{"formula": "Ti₂TaPt", "sg": "Ama2", "xc": "r²SCAN", "elastic shear modulus [GPa]": 95.2, "modulus of elasticity in tension [GPa]": 245, "ν": 0.29, "density ρ [g/cm³]": 12.1, "inverse volume compressibility [GPa]": 194, "universal anisotropy": 0.24}
{"formula": "C₁₄H₁₄F₂N₂NiO₁₀S₂", "sg": "P1̄", "xc": "r2SCAN+rVV10", "stiffness coefficient c44 [GPa]": 3.6, "stiffness coefficient c55 [GPa]": 13.4, "stiffness coefficient c66 [GPa]": 4.8, "stiffness coefficient c14 [GPa]": 1.0, "stiffness coefficient c15 [GPa]": -3.6, "stiffness coefficient c16 [GPa]": 0.6}